Calculated properties

[DFT (PBEsol)] PbGeCSi (P3m1), -3.6% biaxial (0001) strain at constant perpendicular cell length: avg. NN distance r_NN = 2.177 angstrom, smallest first-neighbour distance of carbon = 1.861 angstrom, longest C–X distance (X = first-shell neighbor) = 2.261 angstrom
[DFT (PBEsol)] hafnium carbide (HfC) (Fm-3m), with the lattice vectors of TiC: avg. NN distance r_NN = 2.147 angstrom, ⟨d⟩ from the Hf site to its 6 NNs = 2.147 angstrom
[DFT (PBEsol)] Li2NbBiO6 (R-3), under uniaxial strain of +3% in the [0001] direction, other dimensions fixed: avg. NN distance r_NN = 2.001 angstrom, smallest first-neighbour distance of lithium = 1.988 angstrom, longest Li–X distance (X = first-shell neighbor) = 1.988 angstrom
[DFT (PBEsol)] CdHgZnS3 (P3m1), applied [1-100]–[11-20] shear of +4.5%: avg. NN distance r_NN = 2.420 angstrom, smallest first-neighbour distance of cadmium = 2.494 angstrom, longest Cd–X distance (X = first-shell neighbor) = 2.497 angstrom
[DFT (PBE)] TiSiO4 (Cmmm), +1.6% biaxial strain in the (001) plane, other dimensions held: avg. NN distance r_NN = 1.857 angstrom, smallest first-neighbour distance of titanium = 1.934 angstrom, longest Ti–X distance (X = first-shell neighbor) = 2.064 angstrom
[DFT (r2SCAN)] Ru11Pt (Pmm2), under uniaxial strain of +1.5% in the [100] direction, other dimensions fixed: avg. NN distance r_NN = 2.633 angstrom, smallest first-neighbour distance of platinum = 2.692 angstrom, longest Pt–X distance (X = first-shell neighbor) = 2.749 angstrom
[DFT (PBEsol)] FeNiB2 (Pmc2_1), applied [001]–[010] shear of +0.75%: avg. NN distance r_NN = 1.950 angstrom, smallest first-neighbour distance of nickel = 2.067 angstrom, longest Ni–X distance (X = first-shell neighbor) = 2.150 angstrom
[DFT (PBE)] GaAl3PAs3 (Cm), under uniaxial strain of +1.6% in the [010] direction, other dimensions fixed: avg. NN distance r_NN = 2.444 angstrom, smallest first-neighbour distance of phosphorus = 2.399 angstrom, longest P–X distance (X = first-shell neighbor) = 2.437 angstrom
[DFT (PBEsol)] Ta2Ti3Si (P63/mmc), on the lattice of Ta2V3Si: avg. NN distance r_NN = 2.560 angstrom, ⟨d⟩ from the Ti site to its 6 NNs = 2.476 angstrom
[DFT (PBEsol)] GST (Ge2Sb2Te5) (P-1) (remark: doubtful: the cells may differ in a second way, such as a distortion that only some of them made, so their differences needn't come from the stated change): avg. NN distance r_NN = 2.881 angstrom
[DFT (PBE)] CrMnSe2 (Imm2), with the lattice vectors of CrMnTe2: avg. NN distance r_NN = 2.816 angstrom, ⟨d⟩ from the Se site to its 6 NNs = 2.857 angstrom
[DFT (PBE)] HfZrCu2Si4 (P4mm), +2% biaxial strain in the (001) plane, other dimensions held: avg. NN distance r_NN = 2.587 angstrom, smallest first-neighbour distance of hafnium = 2.793 angstrom, longest Hf–X distance (X = first-shell neighbor) = 3.029 angstrom
[DFT (PBEsol)] ScLuF6 (P2/m) (remark: doubtful): avg. NN distance r_NN = 2.134 angstrom, unit-cell parameter a = 4.164 angstrom
[DFT (r2SCAN)] CaTiO3 (Imma), on the lattice of SrTiO3: avg. NN distance r_NN = 2.073 angstrom, ⟨d⟩ from the Ca site to its 12 NNs = 2.779 angstrom
[DFT (PBE)] T′-neodymium cuprate (I4/mmm), applied [100]–[001] shear of +1.8%: avg. NN distance r_NN = 2.173 angstrom, smallest first-neighbour distance of oxygen = 1.976 angstrom, longest O–X distance (X = first-shell neighbor) = 2.337 angstrom
[DFT (PBE)] InGaTe3, sheet: avg. NN distance r_NN = 2.745 angstrom, thickness t measured between outermost atomic centres = 7.119 angstrom, unit-cell parameter a = 4.295 angstrom, d_avg (Te site to first-shell neighbours) = 2.794 angstrom